Simulation summary

Within r2SCAN, CoPt₃ (Cmmm) is found to have a unscreened plasma energy of free electrons of 6.59 eV, a least unscreened plasma energy over polarisations of 5.86 eV, a plasmonic quality −ε1/ε2 at 633 nm of 0.67, a sunlight absorbed by an opaque piece of 27 %, a daylight through a 10 nm film of 18 % and a width of hyperbolic range of 0.00 eV.
Within r2SCAN shifted to the HSE06 gap, Er₂WO₆ (P2/c) (remark: 4f levels left out) is found to have an onset of direct absorption at 1 per μm of 4.85 eV, a calculated onset above band gap of 0.01 eV, an onset of direct absorption at 10 per μm of 5.02 eV, a direct absorption at 589 nm of 0.00 per μm and an efficiency of an ideal solar cell 0.5 μm thick by direct absorption of 0.0 %.
Within r2SCAN, BaSrPd₃P₃ (Immm) is found to have a permittivity at 633 nm (ε1) of 1.9 and a permittivity at 633 nm (ε2) of 9.0.
LaScPd₂ (R3̄m) was studied in r2SCAN, where its quadrupole coupling size (Sc) equals 32.8 MHz, its highest NQR line (Sc) equals 7.02 MHz, its field gradient Vzz (Pd) equals 1.84 ×10²¹ V/m², its field gradient's asymmetry (Pd) equals 0.00, its quadrupole coupling size (Pd) equals 29.4 MHz and its highest NQR line (Pd) equals 8.81 MHz.
Within r2SCAN, Ca₄PtGa₃ (Pmm2) is found to have a plasma frequency of 3.42 eV, a rms Fermi velocity of 4.48 ×10⁵ m/s, a resistivity times mean free path of 20.6 ×10⁻¹⁶ Ω m², a lowest plasma frequency of 1.83 eV, a highest plasma frequency of 4.51 eV and a resistivity times mean free path along best axis of 12.8 ×10⁻¹⁶ Ω m².
Within r2SCAN, Sr₂Mg₃AlSn₄ (P4̄m2) is found to have a reflectance (450 nm) of 60 %, a reflectance (550 nm) of 50 %, a reflectance (633 nm) of 48 % and a reflectance (650 nm) of 48 %.
Rb₂CrBr₄Cl₂ (Cmme) was studied in r2SCAN+U+rVV10, where its mean Bader charge (Rb) equals 0.87 e, its mean Bader charge (Cr) equals 1.54 e, its mean Bader charge (Br) equals -0.47 e and its mean Bader charge (Cl) equals -0.70 e.
Within r2SCAN+rVV10, InSnSe₂ (I4mm) is found to have an electrons per atom (filled shells, Se 4p) of 4.5 and a band centre from the Fermi level (filled shells, Se 4p) of -3.62 eV.
La10Ga3Sb3 (P-62m) was studied in r2SCAN, where its formation energy equals -0.82 eV per atom.
Within r2SCAN, YRhSi₂ (Cmcm) is found to have a resistivity times mean free path along worst axis of 33.7 ×10⁻¹⁶ Ω m².
La₄SiSb₂ (I4̄2d) was studied in r2SCAN+rVV10, where its electrons per atom (filled shells, La 5d) equals 2.1, its band centre from the Fermi level (filled shells, La 5d) equals -2.08 eV, its electrons per atom (filled shells, La 4f) equals 0.1, its band centre from the Fermi level (filled shells, La 4f) equals -1.57 eV, its electrons per atom (filled shells, Si 3p) equals 3.0 and its band centre from the Fermi level (filled shells, Si 3p) equals -1.56 eV.
BaMg4Si2 (Cmmm) was studied in r2SCAN, where its colour CIELAB (L*) equals 81, its colour CIELAB (a*) equals 0.00, its colour CIELAB (b*) equals -2 and its colour CIELAB (C*) equals 2.
Within HSE06, Cd₂Br₃F (C2/m) is found to have a calculated band gap of 4.05 eV.
Within r2SCAN, Mo₂CuAl₅ (P4/mmm) is found to have a unscreened plasma energy of free electrons of 1.99 eV, a least unscreened plasma energy over polarisations of 1.71 eV, a lowest plasmon of 18.35 eV, a sunlight absorbed by an opaque piece of 52 %, a daylight through a 10 nm film of 19 % and a width of hyperbolic range of 0.00 eV.
Within r2SCAN+rVV10, La₅Sn₂OSe (P4/mmm) is found to have a magnetisation of 0.048 T and a spin polarisation at Fermi level of -6 %.
SrMg₄Ge₂ (P4₂/mnm) was studied in r2SCAN, where its plasma frequency equals 2.84 eV, its rms Fermi velocity equals 4.56 ×10⁵ m/s, its resistivity times mean free path equals 30.5 ×10⁻¹⁶ Ω m², its lowest plasma frequency equals 2.51 eV, its highest plasma frequency equals 3.00 eV and its resistivity times mean free path along best axis equals 29.4 ×10⁻¹⁶ Ω m².